DFT results

[r2SCAN] ZnCd2S3 [Imm2], small electron polaron (remark: no self-trapped carrier was found): self-trapping energy = 0.00 eV
[HSE06] C [Fd-3m], O on C's site next to a vacancy of C: (2+/+) charge transition level above the VBM = 0.32 eV, (2+/+) charge transition level below the CBM = 4.99 eV, (+/0) charge transition level above the VBM = 1.74 eV, (+/0) charge transition level below the CBM = 3.56 eV, (0/-) charge transition level above the VBM = 2.94 eV, (0/-) charge transition level below the CBM = 2.36 eV
[r2SCAN] TixMn1−xB2 (x = 0.5) [P6/mmm], random substitutional alloy: mean abs. μ_spin in Mn spheres = 2.97 μ_B, mean abs. μ_spin in Ti spheres = 0.05 μ_B
[HSE06] monoclinic HfO2 [P2_1/c], La substitutional on Hf (La_Hf): μ_spin(q = 0) = 1 μ_B, μ_spin(q = -1) = 0 μ_B